Calculations on a vacancy of Ge in alpha-quartz GeO2 (space group P3121) (net spin 1 μB at charge -3 and 0 μB at charge -4) with r2SCAN (remark: one charge is never the lowest (negative U); an unsure charge correction; one vibration describes it poorly; from an extrapolated curve; such barriers missed their lab check, and real ones can be far lower) yield an electron capture barrier from Marcus theory (initial charge state -3) of 0.04 eV, a hole capture barrier E$_{b}$ (classical, CCD, initial charge state q = -4) of 1.79 eV and a Marcus hole-capture barrier, q = -4 of 0.54 eV.
With DD-r2SCAN, we obtain for a vacancy of O next to interstitial H in monoclinic HfO2 (space group P21/c) (on the O site with 3 Hf neighbours at a mean 2.08 Å, net spin 0 μB at charge +3 and 1 μB at charge +2) (remark: one charge is never the lowest (negative U); the pair isn't bound at some charges; such barriers missed their lab check, and real ones can be far lower) an electron capture barrier from Marcus theory (initial charge state +3) of 0.34 eV.
With HISS, we obtain for a H–F defect pair (H$_{\mathrm{i}}$–F$_{\mathrm{O}}$) in alpha-Al$_{2}$O$_{3}$ (space group #167) (spin-polarized, total moment 0 μB at charge state +2 and 1 μB at charge state +1, not the lowest-energy structure but a metastable one at charge state +2) (remark: one charge is never the lowest (negative U); the pair isn't bound at some charges; other motions may carry the capture; one vibration describes it poorly; from an extrapolated curve; such barriers missed their lab check, and real ones can be far lower) a Marcus hole-capture barrier, q = +1 of 0.15 eV.
Calculations on Zn on Al's site next to a vacancy of Al in wurtzite AlN (space group P63mc) (net spin 3 μB at charge +1 and 2 μB at charge 0) with DD-r2SCAN (remark: the same atoms are lower as another defect; the spin is unsure; may be a broken-symmetry spin state; such barriers missed their lab check, and real ones can be far lower) yield a Marcus hole-capture barrier, q = 0 of 0.01 eV.
Calculations on In on P's site in zinc-blende InP (space group F-43m) (net spin 3 μB at charge +1 and 2 μB at charge 0) with HSE06 (remark: such barriers missed their lab check, and real ones can be far lower) yield an electron capture barrier from Marcus theory (initial charge state +1) of 0.15 eV, a hole capture barrier E$_{b}$ (classical, CCD, initial charge state q = 0) of 0.24 eV and a Marcus hole-capture barrier, q = 0 of 0.16 eV.
With HISS, we obtain for a H–C defect pair (H$_{\mathrm{i}}$–C$_{\mathrm{Si}}$) in quartz (SiO$_{2}$) (space group #154) (spin-polarized, total moment 0 μB at charge state +1 and 1 μB at charge state 0, not the lowest-energy structure but a metastable one at charge state 0) (remark: one charge is never the lowest (negative U); one vibration describes it poorly; other motions may carry the capture; such barriers missed their lab check, and real ones can be far lower) an electron capture barrier from Marcus theory (initial charge state +1) of 0.04 eV.
With HISS, we obtain for a vacancy of As in zinc-blende AlAs (space group F-43m) (net spin 0 μB at charge +1 and 1 μB at charge 0) (remark: one charge is never the lowest (negative U); the carrier changes its orbital on the way; such barriers missed their lab check, and real ones can be far lower) an electron capture barrier from Marcus theory (initial charge state +1) of 0.01 eV and a Marcus hole-capture barrier, q = 0 of 0.54 eV.
With r2SCAN, we obtain for a Ca–B defect pair (Ca$_{\mathrm{Ga}}$–B$_{\mathrm{Ga}}$) in wurtzite GaN (space group #186) (total magnetic moment 1 μB for q = 0 and 0 μB for q = -1) (remark: from an extrapolated curve; such barriers missed their lab check, and real ones can be far lower) an electron capture barrier from Marcus theory (initial charge state 0) of 0.68 eV, a hole capture barrier E$_{b}$ (classical, CCD, initial charge state q = -1) of 0.00 eV and a Marcus hole-capture barrier, q = -1 of 0.00 eV.